r2SCAN+rVV10 gives BaCuScSe3 in Cmcm a bulk modulus of 58 GPa.

r²SCAN gives spinel Y2CdSe4 a volume of 28.9 Å³/atom.

r2SCAN+rVV10 predicts that trigonal BiInTe in #164 has a volume of 36.5 Å³/atom.

r²SCAN predicts that the (10-12) face of hexagonal Zr5Pb3Sn in #193 has a work function of 3.75 eV.